Calculated properties

* AgAl₂CuSe₄ (I-42m, #121), (103)-oriented surface: r²SCAN surface energy per unit area 0.41 J/m^2